Calculated properties

[rev-vdW-DF2] transition state for diffusion of C into the Al-terminated θ-CuAl2(001) surface, C coverage 1.4 atoms/nm², between the most stable subsurface sites at depths of up to 2.15 Å and 2.15–5 Å: vertical offset of C above the highest atoms of the clean substrate = -2.66 Å, minimum C–Al interatomic distance = 1.99 Å, minimum C–Cu interatomic distance = 2.21 Å, Bader net atomic charge Q(C) = -2.55 e
[rev-vdW-DF2] transition state for diffusion of C into the Al-terminated γ-TiAl(110) surface, indices of the four-atom cell, 1.5 C atoms/nm², between its most stable site up to 2.15 Å deep and that 2.15 to 5 Å deep (remark: a whole plane shifted sideways, so it may depend on the slab's size): vertical offset of C above the highest atoms of the clean substrate = -4.70 Å, minimum C–Al interatomic distance = 1.89 Å, minimum C–Ti interatomic distance = 1.94 Å, Bader net atomic charge Q(C) = -2.45 e